DFT results

With hybrid DFT (HSE06), we obtain for ordered Cd<sub>0.25</sub>Zn<sub>0.75</sub>SiAs<sub>2</sub> [P1] a volume per atom of 22.2 Å³/atom.
Calculations on Ba<sub>2</sub>OsC<sub>2</sub> [Cmcm] with DFT (r2SCAN) yield a volume per atom of 23.8 Å³/atom.